Calculated properties

crystal; symmetry; system; theory; result
Ag5Al3; P4/mmm; -; DFT (LDA); DOS within ~0.2 eV of EF 0.288 states/eV per atom
ordered Zr0.5Ti0.25Hf0.25N; I4/mmm; -; DFT-PBEsol; "DOS within ~0.2 eV of EF 0.357 states/eV per atom; GH 167.6 GPa; Hill-averaged Young's modulus 417.7 GPa; single-crystal elastic constant C11 597.5 GPa; single-crystal elastic constant C12 115.3 GPa; single-crystal elastic constant C13 114.4 GPa"
intermetallic Zr3In; P6_3/mmc; -; HSE03; "DOS within ~0.2 eV of EF 0.729 states/eV per atom; GH 47.88 GPa; Hill-averaged Young's modulus 124.0 GPa; single-crystal elastic constant C11 159.9 GPa; single-crystal elastic constant C12 78.94 GPa; single-crystal elastic constant C13 57.60 GPa"
GaGe2Bi; I-42d; keeping the GaGe2Sb lattice; N12; DOS within ~0.2 eV of EF 0.086 states/eV per atom
HfV2S2Se4; P3m1; -; SCAN+rVV10; "DOS within ~0.2 eV of EF 0.362 states/eV per atom; near-EF spin polarization 81.57 %; maximum site-projected spin moment 1.400 Bohr magnetons"
HfCuSn; P-6m2; -; r2SCAN+rVV10+SOC; DOS within ~0.2 eV of EF 0.355 states/eV per atom
intermetallic Y3Au2Ga; P4/mmm; uniaxial strain ε = -0.75% along [100]; r2SCAN+SOC; "DOS within ~0.2 eV of EF 0.525 states/eV per atom; E_strain 0.189 meV/atom; axial stress under uniaxial loading (tensile positive) -0.585 GPa"
hafnium tantalum nitride Hf3TaN; Pm-3m; -; DFT (LDA); "DOS within ~0.2 eV of EF 0.535 states/eV per atom; GH 106.5 GPa; Hill-averaged Young's modulus 269.6 GPa; single-crystal elastic constant C11 316.8 GPa; single-crystal elastic constant C12 129.4 GPa; single-crystal elastic constant C44 116.0 GPa"
intermetallic AgCuIn; I4mm; -; DFT (LDA); "DOS within ~0.2 eV of EF 0.239 states/eV per atom; average band velocity magnitude at EF 12.41 10⁵ m/s"
CaSr3Zn2; P4mm; on the lattice of BaSr3Zn2; WC; DOS within ~0.2 eV of EF 0.886 states/eV per atom
Ba2N2Br; C2/c; -; BEEF-vdW; DOS within ~0.2 eV of EF 0.506 states/eV per atom
yttrium palladium telluride YPd5Te; P4/mmm; -; DFT-r2SCAN; DOS within ~0.2 eV of EF 0.366 states/eV per atom
MoZrSe3Te; P3m1; (0001) biaxial strain, ε = +1%; r2SCAN+rVV10; "DOS within ~0.2 eV of EF 0.296 states/eV per atom; E_strain 1.425 meV/atom; ⟨σ∥⟩ (tension positive) 1.019 GPa"
Pd3In; Pm-3m; +2% uniaxial strain along [001]; DFT-r2SCAN; "DOS within ~0.2 eV of EF 0.722 states/eV per atom; average band velocity magnitude at EF 3.928 10⁵ m/s; E_strain 0.864 meV/atom; axial stress under uniaxial loading (tensile positive) 1.047 GPa"
ordered InAs0.25Sb0.75; R3m; -; r2SCAN+SOC; DOS within ~0.2 eV of EF 0.024 states/eV per atom
Nb2PdS4Se2; C2/m; -; OFR2; DOS within ~0.2 eV of EF 0.169 states/eV per atom
Fe2Sr2OS2Br2; I4/mmm; -; DFT-r2SCAN; "DOS within ~0.2 eV of EF 0.184 states/eV per atom; near-EF spin polarization -29.16 %; maximum site-projected spin moment 3.465 Bohr magnetons"
Lu4SnC2Bi; P-6m2; keeping the Lu4SnC2Sb lattice; BEEF-vdW; DOS within ~0.2 eV of EF 0.345 states/eV per atom
TaS2; R-3m; -; r2SCAN+SOC; "DOS within ~0.2 eV of EF 0.517 states/eV per atom; average band velocity magnitude at EF 5.166 10⁵ m/s"
MgLaNi2Sb2; P-3m1; on the lattice of MgLaNi2As2; DFT-PBEsol; DOS within ~0.2 eV of EF 0.465 states/eV per atom
titanium nitride TiN; P6_3/mmc; initial structure: wurtzite; SCAN; "DOS within ~0.2 eV of EF 0.475 states/eV per atom; average band velocity magnitude at EF 4.977 10⁵ m/s; ΔE relative to the B1 phase 115.7 meV/atom"
C49 ZrSi2; -; +3% strain along [100], no Poisson relaxation; DFT (LDA); DOS within ~0.2 eV of EF 0.287 states/eV per atom
Mg2Pd3Sb; P-3m1; -; DFT (LDA); DOS within ~0.2 eV of EF 0.359 states/eV per atom
Au; R-3m; -; DFT-HSE06; "DOS within ~0.2 eV of EF 0.250 states/eV per atom; average band velocity magnitude at EF 15.07 10⁵ m/s"